Computed values

| crystal | space group | case | theory | lowest q = 0 optical phonon frequency ν_opt (minus sign if imaginary) [cm^-1] |
|---|---|---|---|---|
| rhombohedral Ga2TeSe | R3m | under 8 GPa | PBE+D3(BJ) | 50.42 |
| D019 Ti3Ga | P63/mmc | +0.75% biaxial strain in the (0001) plane | r2SCAN meta-GGA | 140.6 |
| hexagonal silver cobalt oxide | P6_3mc | - | MACE-MPA-0 (machine-learned potential) | -47.88 |
| SnSiO4 | C2 | - | MACE-MPA-0 (machine-learned potential) | -29.16 |